When a polar o-phase (Pca21) ZrO₂ (111) film with 6 layers of metal ions and vacuum on both sides (polar axis c, 1×2 cell, with 2 × (OH⁻ added on the positive face and H⁺ added on the negative face), doped with 2 Al for Zr and 1 O vacancy per 92 Å² cell, dopants in the outermost cation layer at the polarization's negative face) is calculated with LDA on r²SCAN+rVV10 geometries (remark: not checked against measurements; includes a lasting rearrangement of the host), the Al solution energy referenced to α-Al2O3 and m-ZrO₂ is 0.612 eV per Al.

When a substrate-free ultrathin film of anatase-type TiO₂ (parent space group I41/amd, (101) orientation, 6 cation layers) (2×1 cell, bare, doped with 2 Al for Ti and 1 O vacancy per 39 Å² cell, dopants in the outermost cation layer) is calculated with r²SCAN+rVV10 (remark: not checked against measurements), the solution energy (taking up corundum and giving off rutile TiO2) is 0.763 eV per Al and the change in vacuum-level discontinuity on dopant incorporation (surface near the dopants minus remote surface) is -0.50 eV.

When a polar o-phase (Pca21) HfO₂ (111) film with 6 layers of metal ions and vacuum on both sides (polar axis c, 1×2 cell, with 2 × (OH⁻ added on the positive face and H⁺ added on the negative face), doped with 2 Al for Hf and 1 O vacancy per 90 Å² cell, dopants in the middle layers) is calculated with r²SCAN+rVV10 (remark: not checked against measurements), the Al solution energy referenced to α-Al2O3 and m-HfO₂ is 1.699 eV per Al.